r²SCAN run on monoclinic HfO2, H interstitial (H_i), charge state -1 finished: Bader charge of Hf (mean over 2 atoms 2.0 Å from the defect's centre) = 2.58 e, Bader charge of O (one atom 2.1 Å from the defect's centre) = -1.28 e, Bader charge of O (mean over 2 atoms 2.2 Å from the defect's centre, the lower in value of 2 sorts there) = -1.34 e, Bader charge of O (one atom 2.2 Å from the defect's centre, the higher in value of 2 sorts there) = -1.28 e, Bader charge of Hf (one atom 2.5 Å from the defect's centre) = 2.64 e, Bader charge of O (one atom 2.6 Å from the defect's centre) = -1.30 e